| crystal | symmetry | functional | result |
|---|---|---|---|
| Nb6Pd5Au | Immm | DFT (r2SCAN) | ε′(633 nm) -16; imaginary permittivity ε″ at 633 nm 21 |
| LaAgAl₂Si | Imm2 | DFT (r2SCAN) | g(EF) 0.27 per eV per atom |
| NiPdSe₄ | P2/m | r2SCAN+rVV10 | g(EF) 0.43 per eV per atom |
| Nb5Ru10ZnB4 | P4/m | DFT (r2SCAN) | CIE L* 80; a* (CIELAB colour) -1; b* 0.00; C* 1 |
| TiTaO₄ | P2₁/c | r2SCAN+U | average volume per atom 11.4 Å³/atom |
| CoAm₂(SO₄)₂(TeO₃)₂ | P1̄ | r2SCAN+U | average volume per atom 14.4 Å³/atom |
| Y5Ir2In | I4/mcm | DFT (r2SCAN) | plasma frequency 2.31 eV; RMS Fermi velocity 2.43 ×10⁵ m/s; product of resistivity and mean free path 24.7 ×10⁻¹⁶ Ω m²; transport spin polarization -7 % |
| Bi₆MgO₄(AsO₄)₄ | P1̄ | DFT (r2SCAN) | band gap pressure coefficient 49.6 meV/GPa; calculated derivative of the band gap with respect to ln V -2.66 eV; calculated direct band gap deformation potential ∂Eg,dir/∂ln V -1.85 eV; B 53.6 GPa |
| FePd₆Au₅ | Cmmm | DFT (r2SCAN) | magnetisation μ0M 0.28 T; P(EF) -30 % |
| Cu3SiS4 | Pmn21 | DFT (r2SCAN) | first-neighbor distance r(Si–S) 2.15 Å; first-neighbor distance r(Cu–S) 2.26 Å |
| Ag₆SbF₁₂ | R3̄ | DFT (r2SCAN) | F 2p electron count per atom (filled states) 5.6; mean energy of the filled fluorine 2p states measured from the Fermi level -4.83 eV |
| Au₃In₂Sb | Cmcm | DFT (r2SCAN) | free-carrier plasma energy without interband screening 5.46 eV; smallest eigenvalue of the unscreened plasma frequency tensor 5.30 eV; lowest plasmon energy ħω_pl 9.95 eV; localized surface plasmon resonance quality factor −ε1/ε2 at 633 nm 1.0; solar absorptance at zero transmittance 23 %; daylight transmittance of a 10 nm film 20 % |
| EuCo₂As₂ | I4/mmm | DFT (r2SCAN) | Eu 5d electron count per atom (filled states) 1.9; Eu 4f electron count per atom (filled states) 6.8; mean energy of the filled europium 4f states measured from the Fermi level -0.39 eV; Co 3d electron count per atom (filled states) 8.0; mean energy of the filled cobalt 3d states measured from the Fermi level -1.92 eV; As 4s electron count per atom (filled states) 1.5 |
| Na₄CuAgAs₂ | C2/m | DFT (r2SCAN) | elastic constant C46 -0.3 GPa |
| SrAu₂Al₃ | C2/m | DFT (r2SCAN) | Au 5d electron count per atom (filled states) 9.6; mean energy of the filled gold 5d states measured from the Fermi level -5.69 eV; Al 3p electron count per atom (filled states) 2.4; mean energy of the filled aluminum 3p states measured from the Fermi level -3.46 eV |
| C₁₆H₁₄Br₂N₂O₂ | P2₁/c | r2SCAN+rVV10 | electron effective mass m* 2.70 mₑ |